DFT results

When Ni₃Ge containing 6% platinum in place of germanium is calculated with PBE, the slip-plane APB energy is 358 mJ/m², the energy per unit area of an APB on the cross-slip plane is 144 mJ/m² and the lattice parameter change on solute addition is 0.624 %.